Computed values

1. a-SiO2 with a surface OH coverage of 4.1 per nm², AlCl3 adsorbed on a full inhibitor layer of (dimethylamino)trimethylsilane (bound by SiMe3(NMe2) + H* → SiC3H9* + C2H7N; 2.8 per nm²), less one molecule per cell,, simulation cell cross-section 1.45 nm²: transition-state theory on rev-vdW-DF2//r2SCAN+rVV10 (remark: not checked against measurements; one patch of a glass that a learned potential made; the slab has a lower form; with estimated vibrations) Arrhenius activation energy for molecular desorption (250 °C) 1.32 eV, base-10 logarithm of the rate constant for desorption of the intact molecule in s⁻¹ at 150 °C 2.4, base-10 logarithm of the rate constant for desorption of the intact molecule in s⁻¹ at 250 °C 5.5, base-10 logarithm of the rate constant for desorption of the intact molecule in s⁻¹ at 350 °C 7.5